First-principles data

Calculations on Zr$_2$O(AsO$_4$)$_2$(001) in C2/m, monoclinic (top layer ZrO$_3$, then OAs) with DFT-r2SCAN yield a surface relaxation Δz of the outer Zr atoms (relative to the slab center, outward positive) of -0.32 angstrom. Calculations on scheelite-type NaReO$_4$(112) (top layer O, then O, O and O) with DFT-r2SCAN yield a surface relaxation Δz of the outer O atoms (relative to the slab center, outward positive) of 0.05 angstrom. Calculations on RuGa$_3$(111) in P4$_2$/mnm, tetragonal (top layer half a layer of Ga, then Ga) with DFT-r2SCAN yield a surface relaxation Δz of the outer Ga atoms (relative to the slab center, outward positive) of -0.25 angstrom. Calculations on the (010) surface of Na3LiP2O7 in C2221 (ending in Li over half a plane of Na and 2 O) with DFT-r2SCAN yield a surface relaxation Δz of the outer Li atoms (relative to the slab center, outward positive) of -0.37 angstrom. Calculations on K$_3$BS$_3$(001) in P2$_1$/c, monoclinic (top layer K, then KS) with r2SCAN+rVV10 yield a surface relaxation Δz of the outer K atoms (relative to the slab center, outward positive) of -0.07 angstrom. With DFT-r2SCAN, we obtain for BaCu$_2$Si(10$\bar{1}$4) in R$\bar{3}$m, rhombohedral (top layer Cu, then BaSi) a surface relaxation Δz of the outer Cu atoms (relative to the slab center, outward positive) of -0.30 angstrom. Calculations on the (110) surface of Zr(AsO4)F in C2/m (ending in F over O) with DFT-r2SCAN yield a surface relaxation Δz of the outer F atoms (relative to the slab center, outward positive) of 0.47 angstrom. Calculations on YZn$_3$(101) in Pnma, orthorhombic (top layer Zn, then Y) with DFT-r2SCAN yield a surface relaxation Δz of the outer Zn atoms (relative to the slab center, outward positive) of -0.20 angstrom. With DFT-r2SCAN, we obtain for WMo$_3$(010) in Cmcm, orthorhombic (top layer WMo$_3$, then WMo$_3$) a surface relaxation Δz of the outer W atoms (relative to the slab center, outward positive) of -0.11 angstrom and a surface relaxation Δz of the outer Mo atoms (relative to the slab center, outward positive) of -0.08 angstrom. Calculations on Zr$_2$Ga$_3$(010) in Fdd2, orthorhombic (top layer half a layer of Ga, then Zr) with DFT-r2SCAN yield a surface relaxation Δz of the outer Ga atoms (relative to the slab center, outward positive) of -0.01 angstrom. With DFT-r2SCAN, we obtain for Gd$_2$CuO$_4$(111) in Cmce, orthorhombic (top layer half a layer of O, then 2 Gd) a surface relaxation Δz of the outer O atoms (relative to the slab center, outward positive) of -0.20 angstrom. Calculations on Nb$_2$C(001) in Pnma, orthorhombic (top layer half a layer of Nb, then C, C and 4 Nb) with DFT-r2SCAN yield a surface relaxation Δz of the outer Nb atoms (relative to the slab center, outward positive) of -0.14 angstrom. Calculations on delafossite SmCuO$_2$(01$\bar{1}$5) (top layer half a layer of SmO$_2$, then Cu) with DFT-r2SCAN yield a surface relaxation Δz of the outer Sm atoms (relative to the slab center, outward positive) of -0.34 angstrom. Calculations on Ti$_4$ZnGa$_3$(111) in Fmmm, orthorhombic (top layer half a layer of Zn, then Ti) with DFT-r2SCAN yield a surface relaxation Δz of the outer Zn atoms (relative to the slab center, outward positive) of -0.14 angstrom. With DFT-r2SCAN, we obtain for monoclinic ZrO$_2$(001) (top layer O, then O and Zr) a surface relaxation Δz of the outer O atoms (relative to the slab center, outward positive) of -0.13 angstrom. Calculations on η-Ti$_3$N$_2$(01$\bar{1}$2) in R$\bar{3}$m, rhombohedral (top layer Ti, then N, Ti and N) with DFT-r2SCAN yield a surface relaxation Δz of the outer Ti atoms (relative to the slab center, outward positive) of -0.19 angstrom. With DFT-r2SCAN, we obtain for the (0001) surface of hcp Re in P63/mmc (ending in Re over Re) a surface relaxation Δz of the outer Re atoms (relative to the slab center, outward positive) of -0.09 angstrom. Calculations on the (0001) surface of BaZnSi in P63/mmc (ending in half a plane of Ba over ZnSi) with DFT-r2SCAN yield a surface relaxation Δz of the outer Ba atoms (relative to the slab center, outward positive) of -0.41 angstrom. With DFT-r2SCAN, we obtain for FePdTeO$_6$(100) in P4$_2$nm, tetragonal (top layer O, then 2 O) a surface relaxation Δz of the outer O atoms (relative to the slab center, outward positive) of 0.06 angstrom. With r2SCAN+rVV10, we obtain for Ba$_4$In$_2$Te$_2$S$_5$(100) in P4/mbm, tetragonal (top layer Ba (out of BaS$_2$), then Te, 2 S (out of BaS$_2$) and Ba$_2$In$_2$S) a surface relaxation Δz of the outer Ba atoms (relative to the slab center, outward positive) of -0.32 angstrom. With DFT-r2SCAN, we obtain for Y$_2$MgCu$_2$(100) in P4/mbm, tetragonal (top layer Y, then Cu) a surface relaxation Δz of the outer Y atoms (relative to the slab center, outward positive) of -0.14 angstrom. Calculations on La$_3$Ni$_4$Si$_4$(114) in Immm, orthorhombic (top layer Si, then Si and LaNi) with DFT-r2SCAN yield a surface relaxation Δz of the outer Si atoms (relative to the slab center, outward positive) of -0.38 angstrom. With DFT-r2SCAN, we obtain for VS(100) in Cmcm, orthorhombic (top layer S, then V) a surface relaxation Δz of the outer S atoms (relative to the slab center, outward positive) of 0.07 angstrom. Calculations on Ca$_2$NF(210) in Fd$\bar{3}$m, cubic (top layer Ca, then Ca$_2$N$_2$F$_2$) with DFT-r2SCAN yield a surface relaxation Δz of the outer Ca atoms (relative to the slab center, outward positive) of -0.13 angstrom. With DFT-r2SCAN, we obtain for BaIr$_2$B$_2$(103) in I4/mmm, tetragonal (top layer half a layer of Ba, then B) a surface relaxation Δz of the outer Ba atoms (relative to the slab center, outward positive) of 0.10 angstrom. With DFT-r2SCAN, we obtain for MgHfZrPd(100) in P4mm, tetragonal (top layer half a layer of ZrPd, then MgHf) a surface relaxation Δz of the outer Zr atoms (relative to the slab center, outward positive) of -0.22 angstrom and a surface relaxation Δz of the outer Pd atoms (relative to the slab center, outward positive) of 0.09 angstrom. With DFT-r2SCAN, we obtain for KSmP$_4$O$_{12}$(010) in C2/c, monoclinic (top layer 2 O, then 2 O) a surface relaxation Δz of the outer O atoms (relative to the slab center, outward positive) of 0.03 angstrom. Calculations on MgCN$_2$(01$\bar{1}$2) in R$\bar{3}$m, rhombohedral (top layer N, then MgC) with DFT-r2SCAN yield a surface relaxation Δz of the outer N atoms (relative to the slab center, outward positive) of -0.12 angstrom. With DFT-r2SCAN, we obtain for HfRhCuSn(110) in F$\bar{4}$3m, cubic (top layer HfRhCuSn, then HfRhCuSn) a surface relaxation Δz of the outer Hf atoms (relative to the slab center, outward positive) of -0.06 angstrom, a surface relaxation Δz of the outer Rh atoms (relative to the slab center, outward positive) of -0.18 angstrom, a surface relaxation Δz of the outer Cu atoms (relative to the slab center, outward positive) of 0.12 angstrom and a surface relaxation Δz of the outer Sn atoms (relative to the slab center, outward positive) of 0.17 angstrom. Calculations on Al$_{12}$Si(100) in Im$\bar{3}$, cubic (top layer 4 Al, then Al$_4$Si) with DFT-r2SCAN yield a surface relaxation Δz of the outer Al atoms (relative to the slab center, outward positive) of -0.13 angstrom. With DFT-r2SCAN, we obtain for HfOS(110) in P2$_1$3, cubic (top layer S, then HfOS) a surface relaxation Δz of the outer S atoms (relative to the slab center, outward positive) of 0.06 angstrom. Calculations on LaCo$_2$AsN(001) in Cmcm, orthorhombic (top layer half a layer of LaAs, then Co) with DFT-r2SCAN yield a surface relaxation Δz of the outer La atoms (relative to the slab center, outward positive) of -0.05 angstrom and a surface relaxation Δz of the outer As atoms (relative to the slab center, outward positive) of 0.11 angstrom.